Computed values

## am-InGaZnO4, H atom (neighbours In at 1.78 Å (which has 4 O), In at 2.03 Å (5 O); nearest O at 2.47 and 2.73 Å) at an O vacancy holding one H (charge +1; as H on metal; the missing O was bonded to 3 In; nearest metals In at 2.0 Å, In at 2.1 Å, In at 2.3 Å, Zn at 3.1 Å and In at 3.1 Å)
LAK on r²SCAN geometries results
remark: such values missed their lab check, which had only other elements; a learned potential made the glass
²H quadrupole coupling constant C_Q: 0.065 MHz
quadrupolar asymmetry: 0.23

## cubic MgIn3 (space group Pm-3m)
r²SCAN + SOC + Boltzmann transport results
remark: the same calculation in r2SCAN missed its lab check
electron-phonon resistivity ρe-ph at T = 295 K: 8.28 μΩ·cm
electron-phonon resistivity ρe-ph at T = 373 K: 10.6 μΩ·cm
electron-phonon resistivity ρe-ph at T = 673 K: 19.9 μΩ·cm

## one Pd atom on free-standing pristine monolayer 1T-HfS2, at the transition state for passing through
r²SCAN+rVV10 results
normal distance to the central plane of the 2D layer: 0.00 Å
atoms-in-molecules (AIM) charge on Pd: -0.23 e
Hirshfeld moment on Pd: 0.00 μB
total spin magnetic moment: 0 μB
shortest Pd–S interatomic distance: 2.37 Å
shortest Pd–Hf interatomic distance: 2.47 Å

## cubic trinickel silicide (space group Pm-3m), bound B–vacancy pair, with the vacancy on the Ni site,, B next to 8 Ni and 4 Si, including the vacancy's formation, B taken from B2H6 with release of H2, removed Ni referred to the pure element
DFT (r2SCAN) results
remark: not checked against measurements
dissolution energy neglecting zero-point vibrations: 1.16 eV
zero-point-corrected energy of solution ΔE_sol: 0.76 eV

## dissociation step *MoO(CH3) → *MoO + *CH3 on the (110) facet of Mo
harmonic transition-state theory on RPBE//rev-vdW-DF2 results
base-10 logarithm of the forward reaction rate constant in s⁻¹ at 200 °C: 7.8
base-10 logarithm of the forward reaction rate constant in s⁻¹ at 300 °C: 8.6
base-10 logarithm of the forward reaction rate constant in s⁻¹ at 400 °C: 9.2
log10 of the reverse reaction rate per site in s⁻¹ at unit coverages and 300 °C: 10.0

## In/Ta co-substituted Pca2₁ ZrO2 (In on 3.12% of cation sites, Ta on 3.12% of cation sites), stress-free, one quasi-random Zr30InTaO64 cell, lowest unconstrained path found for polarization reversal in 32 formula units
HSE06 on r²SCAN+rVV10 geometries results
calculated energy gap (at the transition state): 5.52 eV

## 4H-carborundum, O interstitial defect paired with a B dopant on a C site, 4H polytype, charge +2, spin 1/2, on the quasi-cubic site of C, about Cs symmetry, nucleus: Si with 4 C at 1.88 to 1.90 Å, 2.91 Å from the atom with the most spin
DD-PBE0 on HSE06 geometries results
Voronoi spin population of the atom: 0.007 electrons

## amorphous mixed oxide of indium, gallium and zinc in the atomic proportions 3:1:2, O atom (bonded to 2 In, 1 Ga and 1 Zn; 3.88 Å from the defect) at an O vacancy holding one H (charge +1; as H on metal; the missing O was bonded to 4 In; nearest metals In at 2.0 Å, In at 2.3 Å, In at 2.4 Å, In at 2.4 Å and In at 3.4 Å)
HSE06 on r²SCAN geometries results
remark: such values missed their lab check; a learned potential made the glass; the structure isn't a minimum in HSE06; includes a lasting rearrangement of the glass
¹⁷O quadrupole coupling constant (C_Q): 3.99 MHz

## SiO2 on Si(001) under 1.5% biaxial tension, Si atom (bonded to 4 O at 1.62 to 1.64 Å; 5.4 Å from the defect's centre; 4.0 Å into the amorphous SiO2 from the interface) at interstitial H (charge +1; 4.7 Å into the amorphous SiO2 from the interface) in a stack
HSE06 ΔSCF results
remark: atoms' shifts narrowly missed their lab check; one small model of the interface; the frozen core made Si's shifts 12% too large in test molecules; includes this model's interface dipole
BE(Si 2p) − mean BE(Si 2p inside defect-free Si): 5.03 eV

## reaction Ru(acac)3(g) + 3/2 CH3CH2OH(g) → Ru(s) + 3/2 CH3CHO(g) + 6 C2H4(g) + 3 CO2(g), acac: acetylacetonate
r²SCAN+rVV10//rev-vdW-DF2 results
remark: this method missed its lab check, putting depositions too far uphill
electronic contribution to the reaction energy: 5.30 eV
Gibbs free energy of reaction at 200 °C and 1 bar partial pressure of each gas: -1.34 eV
Gibbs free energy of reaction at 300 °C and 1 bar partial pressure of each gas: -2.58 eV
Gibbs free energy of reaction at 400 °C and 1 bar partial pressure of each gas: -3.80 eV

## β-Si3N4(0001) slab capped with 6.0 NH2/nm² and 6.0 NH/nm², etch step (*N)HfF3 + H2O(g) → *NH + HfF3(OH)(g) (H2O breaking the last Hf-N back bond; once the site has reacted with 2 HF; Hf in place of the reacting Si atom; the site also has a dative bond to *NH2), 1.50 nm² cell
RPBE//r²SCAN+rVV10 results
remark: r2SCAN+rVV10 missed its lab check on barriers
ΔE‡ relative to the adsorbed reactants: 0.76 eV
ETS (relative to separated reactants): 0.75 eV
reverse barrier height measured from the adsorbed product state: 1.06 eV
maximum energy increase from any state to any later state along the reaction path, counting desorption: 0.76 eV

## interstitial H in amorphous Ga-Zn-O with an Ga/Zn atomic ratio of 1/1, 162-atom sample no. 7
HSE06 (relaxed in HSE06) results
remark: a learned potential made the glass; not checked against measurements; the RPA puts such levels lower in energy
E_CBM − ε(+1/-1) for the lowest-energy site at each q (hydride only at q = -1): -0.21 eV
energy separation EC − ET for the +1/-1 transition between the lowest-energy sites of the two charge states: -0.21 eV

## Lu-substituted wurtzite AlN (50% cation-site substitution), stress-free, one quasi-random Al24Lu24N48 cell, uniform polarization reversal through the layered hexagonal structure
DFT (r2SCAN) results
remark: the same calculation in r2SCAN+rVV10 missed its lab check; real films switch at far lower fields
intrinsic Ec from the steepest slope of the path (forward): 12.6 MV/cm
homogeneous-switching coercive field from the path's steepest slope, backward: 12.7 MV/cm

## clean p(2×2)-reconstructed Si(100) surface with asymmetric dimers, band of the antisymmetric deformation of CH3 bonded to N (mixed with the antisymmetric deformation of CH3 bonded to C; scissor of CH2 bonded to C and N; 10 modes per cell) at the reacting site after the step Hf(NEtMe)4 → Hf(NEtMe)3* + NEtMe*, 1.2 nm² cell
DFT-PBEsol results
remark: the product may have lower forms
harmonic band position averaged over modes with intensities as weights: 1392 cm-1

## am-Ga2O3, O atom (bonded to 3 Ga; 3.24 Å from the defect) at interstitial H (charge -1; as a hydroxyl; nearest metals Ga at 2.6 Å, Ga at 2.6 Å, Ga at 2.8 Å, Ga at 2.8 Å and Ga at 2.9 Å)
DFT (r2SCAN) results
remark: such values missed their lab check; a learned potential made the glass; metals trap two of the electrons, and in HSE06 such forms are almost never as stable as charge +1
¹⁷O quadrupole coupling constant (C_Q): 5.59 MHz
quadrupolar asymmetry: 0.20

## AbA/BcB/CaC/AbA/BcB-stacked 5L WSe2, sites lettered from the bottom, anions in capitals
optB86b-vdW results
remark: not checked against measurements
mean on-site electrostatic potential of layer 2 with respect to that of layer 1 (layers labeled from the bottom): -41.1 mV
mean on-site electrostatic potential of layer 3 with respect to that of layer 2 (layers labeled from the bottom): -50.8 mV
mean on-site electrostatic potential of layer 4 with respect to that of layer 3 (layers labeled from the bottom): -51.1 mV
mean on-site electrostatic potential of layer 5 with respect to that of layer 4 (layers labeled from the bottom): -58.6 mV